[HSE06 on r2SCAN geometries] amorphous Ga-Zn oxide (Ga:Zn = 2:1), O atom (bonded to 1 Ga and 2 Zn at 1.86 to 2.00 Å), defect-free, quenched sample 7 (remark: such values missed their lab check; a learned potential made the glass): ¹⁷O C_Q = -3.53 MHz
[r2SCAN molecular dynamics] clean Ge(100)-p(2×2) buckled-dimer surface after addition of 3.1 Br atoms per nm², recoil ejection of Br from the surface, 3.893 eV primary knock-on atom Br in the topmost position, 1 Br–Ge bond to the slab, directed along the normal toward vacuum, 1.28 nm² cell, 0 K, one simulation: elevation of Br relative to its starting height at an elapsed time of 17.31 fs = 0.51 angstrom, elevation of Br relative to its starting height at an elapsed time of 38.36 fs = 1.04 angstrom, elevation of Br relative to its starting height at an elapsed time of 64.44 fs = 1.57 angstrom, elevation of Br relative to its starting height at an elapsed time of 97.89 fs = 2.08 angstrom, elevation of Br relative to its starting height at an elapsed time of 133.89 fs = 2.52 angstrom
[r2SCAN+rVV10//rev-vdW-DF2] dissociation of adsorbed ZrBr4 into ZrBr3* and Br* on Al-terminated ZrAl3(110) (D0₂₃ structure) (remark: the same calculation in rev-vdW-DF2 missed its lab check): activation energy from the adsorbed reactant = 0.94 eV, transition-state energy referenced to the vapor-phase reactant = -1.74 eV
[DFT (r2SCAN)] Ca solute atom at the Σ3 (111) symmetric tilt grain boundary about [1-10] in fcc Cu, most favorable segregation site, 1 solute per 0.66 nm²: shortest Ca–Cu interatomic distance involving the solute = 2.65 angstrom, net Bader charge of the Ca solute = 1.20 e, atomic volume of the Ca solute (Voronoi) = 13.4 Å^3